C6 Ta5 Ti1 [Cmmm, No. 65]
functional: PBEsol
remark: doubtful
density of states within about 0.4 eV of the Fermi energy: 0.304 states/eV per atom